HSE06 run on AgHg2InSe2S2 (Pc) (remark: doubtful: it includes the strain energy of another functional's geometry) finished: ΔE vs. Fmm2 order = -2.266 meV atom⁻¹
r²SCAN run on VAu2 (Immm) (remark: not the ground state; doubtful: it relaxed to a cell whose proportions differ from the given one's by over 8%) finished: Poisson's ratio from the Hill-averaged bulk and shear moduli = 0.360, longitudinal wave velocity of the polycrystalline aggregate = 3.623 km/s, polycrystalline transverse sound velocity = 1.693 km/s, Debye characteristic temperature from elastic data = 221.9 K
PBEsol run on Nb2NiCo3 (R-3m) finished: DOS within ~0.2 eV of EF = 1.445 states/eV per atom
HSE06 run on Rh8Ag (I4/mmm) (remark: doubtful: it includes the strain energy of another functional's geometry) finished: ΔHf = 0.25 eV per atom
HSE06 run on Pb5SnS6 (C2/m) finished: calculated lowest direct bandgap = 0.625 eV
MACE-MPA-0 (machine-learned potential) run on Ta2TiSiC4 (P3m1), P3m1 order with 30% unlike pairs finished: incompressibility = 173 GPa
LDA run on YMnFeSi2 (F222) finished: DOS within ~0.4 eV of EF = 0.858 states/eV per atom, spin polarisation near the Fermi level = -31.28 %, maximum local spin moment = 1.673 μ_B
WC run on MoIr3Al2 (P4/mmm) finished: DOS within ~0.2 eV of EF = 0.291 states/eV per atom
PBEsol run on Ca3In2O5Se (P4/mmm) finished: lowest optical-branch frequency at the BZ center (negative for an imaginary mode) = -180.0 cm^-1
PBEsol run on TiSnPt2S8 (C2/m), +1.6% uniaxial strain along [001], other dimensions held (remark: doubtful) finished: mh* (harmonic average over directions) = 0.611 m0
AFQMC run on carbon disulphide (P4_2/mnm) finished: E_coh per atom = 4.181 eV per atom
PET-OMat-S (machine-learned potential) run on BeSc2SiN4 (I-42m), on the lattice of BeAl2SiN4 finished: elastic stiffness coefficient c11 = 318.3 GPa, elastic stiffness coefficient c12 = 264.0 GPa, elastic stiffness coefficient c13 = 313.3 GPa, elastic stiffness coefficient c33 = 285.5 GPa, elastic stiffness coefficient c44 = -76.04 GPa
HSE06 run on Cs4Pb2Cl4IBr3 (Amm2) (remark: doubtful: it includes the strain energy of another functional's geometry) finished: ΔHf = -1.66 eV per atom
PET-OMat-S (machine-learned potential) run on UNiP2 (P4/nmm) finished: elastic stiffness coefficient c44 = 86.06 GPa, Poisson's ratio from the Hill-averaged bulk and shear moduli = 0.266, longitudinal wave velocity of the polycrystalline aggregate = 4.995 km/s, polycrystalline transverse sound velocity = 2.821 km/s, Debye characteristic temperature from elastic data = 372.2 K
rVV10 run on silver(II) hexafluoroantimonate (P-1), +0.8% biaxial strain in the (001) plane finished: E_strain = 0.140 meV atom⁻¹, average in-plane stress (σxx + σyy)/2 (tensile > 0) = 0.251 GPa
r²SCAN run on VCu3 (P6_3/mmc) (remark: not the ground state) finished: ΔHf = 0.16 eV per atom
PET-OMat-S (machine-learned potential) run on MgZn5S4Te2 (R3) finished: ΔHf = -0.77 eV per atom
r²SCAN run on Ba2TiRuO6 (P4/mmm), P4/mmm order with 67% unlike pairs finished: DOS within ~0.4 eV of EF = 0.397 states/eV per atom
evGW@r2SCAN run on Mg4SSe2Te (Fmm2) finished: calculated band gap = 4.29 eV
LMBJ run on LaY2In3Se6 (C2/c) finished: calculated band gap = 1.29 eV
SevenNet-0 (machine-learned potential) run on Hf4Pt3Ag (Pm) finished: lowest optical-branch frequency at the BZ center (negative for an imaginary mode) = 36.02 cm^-1
PET-OMAD-S (machine-learned potential) run on Cd5Zn2S6Se (R3m), -1% uniaxial strain along [0001] finished: volume per atom = 23.5 A^3/atom
r²SCAN run on Sc2Mn4SiGeC2 (Amm2), +6.75% shear strain between [100] and [001] finished: magnetic moment = 0.70 Bohr magnetons per atom
r2SCAN+rVV10 run on SnGeSTe (Pm), +3% uniaxial strain along [010] finished: volume per atom = 26.7 A^3/atom
LDA run on beta-cristobalite silicon dioxide (I-42d), +2.4% biaxial strain in the (100) plane, other dimensions held finished: calculated band gap = 6.07 eV; vs observed: unstrained SiO2 (amorphous, fused silica): band gap = 8.9 eV
PBEsol+DMFT run on Zr4MoN4 (I4/m), -1.5% biaxial strain in the (001) plane finished: largest persistent d-electron local moment in the paramagnet = 0.132 μ_B, maximum instantaneous local moment of a d shell = 1.720 μ_B, quasiparticle mass renormalisation = 1.080
r²SCAN run on RbCrTe2O8 (P-3) finished: magnetic moment = 0.25 Bohr magnetons per atom
MACE-MPA-0 (machine-learned potential) run on Ta2Rh2GaAl (P-6m2) finished: polycrystalline shear modulus in the Voigt-Reuss-Hill approximation = 53.23 GPa, polycrystalline Young's modulus (Hill) = 147.3 GPa, elastic stiffness coefficient c11 = 332.9 GPa, elastic stiffness coefficient c12 = 201.8 GPa, elastic stiffness coefficient c13 = 137.6 GPa, elastic stiffness coefficient c33 = 301.2 GPa
optB88-vdW run on Ti2AlC MAX phase (P63/mmc) finished: volume per atom = 14.0 A^3/atom
HSE06 run on chalcopyrite CuBS2, +2.25% shear strain between [110] and [001] finished: mean distance to the closest neighbouring atom = 2.020 angstrom, shortest S–neighbor distance in the first coordination shell = 1.928 angstrom, maximum distance from S to its first-shell neighbors = 1.948 angstrom
PBEsol run on scandium sesquisulfide (Fddd), at 0.5 GPa finished: volume per atom = 20.4 A^3/atom
PBEsol run on MnCoIn (I4mm) (remark: doubtful) finished: magneto-crystalline anisotropy energy per atom (positive values indicate an easy axis) = 0.047 meV atom⁻¹, magnetocrystalline anisotropy energy per unit volume (positive values favor an easy axis) = 0.524 MJ/m³